Calculated properties

At the DFT (r2SCAN) level, NaNb5Se8 (sodium niobium selenide) (C2/m) shows a bulk modulus B of 70 GPa.

According to hybrid DFT (HSE06), CdSnI4 (cadmium tin iodide) (P2/m) (carriers: holes) has a m_h* in the lightest direction (HSE06) of 0.72 m₀, a HSE06-calculated hole mass m_h along the highest-mass direction of 1.35 m₀, a HSE06 hole DOS mass of 1.04 m₀, an assured hole density-of-states effective mass (HSE06) of 1.04 m₀, a valence band complexity factor N_v*K* from HSE06 of 1.0 and an assured hole Fermi surface complexity factor (HSE06) of 1.0.

At the DFT (r2SCAN) level, the intermetallic Y2Rh3Ga9 (110) surface (Cmcm) shows a surface energy of 1.37 J m-2.

At the r2SCAN, from the Fermi surface level, tau-AlMn shows an average unscreened plasma frequency of 4.14 eV.

According to DFT (r2SCAN), Ru2YCP (Cmcm) has a maximum zone-center phonon frequency without the nonanalytic correction of 913 cm^-1, a frequency of the lowest-lying optical mode of 104 cm^-1 and an Y vibrational wavenumber (in phase with its own images) of 156.4 cm^-1.

According to hybrid DFT (HSE06), CoCu2TeO6 (I212121) has a largest atomic magnetic moment of 2.61 μ_B, a saturation magnetization of 0.00 T and a FM stabilisation energy against the most favourable competing order of -5 meV per magnetic atom.

Experiment gives Ca2GeO4 (cunyite, Pnma) a thermal conductivity of 0.03 W/(cm K) (298 K, Cr4+-doped laser crystal). According to Boltzmann equation in r2SCAN, Ca2GeO4 (P21/c) has a coherence fraction κ_C/(κ_P + κ_C) at 300 K from r2SCAN BTE calculations of 33.60 %, a κ_L,max/κ_L,min at 300 K (r2SCAN, BTE) of 1.22, a κ_lat along the lowest-conductivity axis (T = 300 K, r²SCAN) of 2.03 W/mK, an average frequency-normalised phonon linewidth at 300 K (Boltzmann transport, r2SCAN) of 3.77 % and a directionally averaged lattice thermal conductivity κ_L at 300 K from the r2SCAN phonon BTE of 2.22 W/mK.

At the hybrid DFT (HSE06) level, LaAuO (P4/nmm) shows a theoretical bandgap energy of 0.38 eV.

At the DFT (r2SCAN) level, Sc2SiSe (Cmcm) shows a total magnetic moment per atom of 0.00 Bohr magnetons per atom.

At the DFT (r2SCAN) level, the (10-10) surface of Ta2Co3Si (tantalum cobalt silicide) (P63/mmc) shows an E_vac − E_F of 4.96 eV.

At the DFT (r2SCAN) level, the Sc2GeTe4 (100) surface (C2/m) (remark: may be polar) shows a surface energy of 0.38 J m-2.

According to r2SCAN+D4, GeTe2 (P-3m1) has a modulus of rigidity (G) of 10 GPa and an E of 28 GPa.

At the DFT (r2SCAN) level, Tl3TaO4 (P63) shows a formation enthalpy of -1.76 eV atom⁻¹.

At the phonons alone in PBEsol, with the spins held in order, at 300 K level, intermetallic Fe7Ni (Im-3m) shows a phonon-limited electron mean free path at 300 K of 13.0 nm and a phonon-limited electrical resistivity at 300 K of 8.55 μΩ-cm.

According to r2SCAN, from the optical spectrum, NbWMo (Fmm2) has a plasma frequency of the conduction electrons of 7.50 eV.

According to DFT (r2SCAN), Sc4GeSe3 (C2/m) has a modulus of rigidity (G) of 54 GPa and an E of 134 GPa.

At the DFT (r2SCAN) level, AlSiCN (Pca21) shows a bulk modulus B of 218 GPa.

At the DFT (r2SCAN) level, Ba2BiO4 (barium bismuth oxide) (I4/mmm) shows a bulk modulus B of 98 GPa.

According to r2SCAN+DMFT at 600 K with a fixed double counting, Fe4RhSi (iron rhodium silicide) (P4/mmm) has a relative change in resistivity for a tenfold reduction in the assumed scattering rate of 10 %, a paramagnetic PF (DMFT, 600 K) of 0.5 μW/(cm K²) and an electronic contribution to the thermal conductivity of the paramagnetic phase at 600 K (DMFT) of 13.1 W/mK.

According to DFT (r2SCAN), Ta3N5 (Cmcm) has a theoretical bandgap energy of 1.59 eV.

At the DFT (r2SCAN) level, Ba3Co2O9 (barium cobalt oxide) (R-3c) shows a largest atomic magnetic moment of 1.50 μ_B, a saturation magnetization of 0.00 T and a FM stabilisation energy against the most favourable competing order of -43 meV per magnetic atom.

According to hybrid DFT (HSE06), Be2PN3 (Cmc21) has a theoretical bandgap energy of 6.33 eV.

At the r2SCAN+rVV10 level, Ca3MoO6 (calcium molybdenum oxide) (P21/c) shows a theoretical bandgap energy of 2.78 eV.

According to DFT (r2SCAN), the (20-23) surface of CrAs (chromium arsenide) (P63/mmc) has a surface energy of 1.32 J m-2.

According to DFT (r2SCAN), Y3InO6 (yttrium indium oxide) (Pnnm) has a V/N of 12.6 Å³ per atom.

According to r2SCAN+rVV10, Sc3In2Te6 (scandium indium telluride) (C2/m) has a total magnetic moment per atom of 0.00 Bohr magnetons per atom.

At the DFT (r2SCAN) level, Ta2SiC (P63/mmc) shows a formation enthalpy of -0.57 eV atom⁻¹.

At the DFT (r2SCAN) level, LiAlSe2 (lithium aluminum selenide) (Pna21) shows an ε_∞ (r2SCAN) of 4.55.

According to DFT (r2SCAN), Sr2CrTaO6 (strontium chromium tantalum oxide) (Fm-3m) has a V/N of 12.3 Å³ per atom.

At the DFT (r2SCAN) level, the intermetallic Nb2CuAl3 (331) surface (P4332) shows a surface energy of 2.35 J m-2.

According to DFT (r2SCAN), Sc7Ni2Te2 (scandium nickel telluride) (Imm2) (remark: the magnetic order is undecided) has a largest atomic magnetic moment of 0.09 μ_B, a saturation magnetization of 0.03 T, an unsigned degree of spin polarisation at E_F of 9 % and a FM stabilisation energy against the most favourable competing order of 1 meV per magnetic atom.

According to r2SCAN with the gap of HSE06, with independent particles, Lu5Re2O12 (C2/m) has a film k at 193 nm of 0.46 and a real part of the film's complex refractive index at 193 nm of 2.28.